When one impact of a neutral 25 eV Ar atom on reconstructed bare β-Si₃N₄(0001) (incidence along the surface normal, lateral distance 1.78 Å to the N atom 0.8 Å below the top and 0.46 Å to the Si atom 1.9 Å below the top, slab temperature 0 K) is calculated with r2SCAN molecular dynamics (remark: one trajectory, not a mean), the max. Ar depth relative to the highest host atom (positive below, negative above) is 0.75 Å, the projectile–N d_min over the whole run is 1.97 Å, the projectile–Si d_min over the whole run is 1.58 Å, the maximum Si recoil energy in the slab is 4.64 eV and the maximum N recoil energy in the slab is 3.02 eV.
We ran r2SCAN molecular dynamics on one impact of a neutral 25 eV Ar atom on CH₃/Si(111) at full coverage, one CH₃ per surface Si atom (normal incidence, aim point 0.1 Å from the highest-lying Si, line–atom distances 0.96 Å (H, 2.3 Å above top) and 0.99 Å (H, 2.3 Å above top), 0 K slab) (remark: one trajectory, not a mean) and found that its max. Ar depth relative to the highest host atom (positive below, negative above) is -2.61 Å, its projectile–C d_min over the whole run is 1.70 Å, its projectile–H d_min over the whole run is 1.84 Å, its projectile–Si d_min over the whole run is 3.14 Å, its maximum Si recoil energy in the slab is 12.86 eV and its maximum C recoil energy in the slab is 3.93 eV.